Simulation summary

a-In-Ga-O (cation ratio In:Ga = 2:1), 19 non-hydroxyl O atoms (those within 4 Å of the defect) at an O vacancy holding two H (charge +2; as one H on metal and a hydroxyl; the missing O was bonded to 1 In and 2 Ga; nearest metals Ga at 2.0 Å, Ga at 2.1 Å, In at 2.4 Å, In at 3.0 Å and Ga at 3.7 Å)
functional: r²SCAN
remark: not checked against measurements; a learned potential made the glass; without the cell's charged background, about 0.2 eV higher per unit of positive charge
mean initial-state O 1s binding-energy shift (relative to the same atoms without the defect): 0.16 eV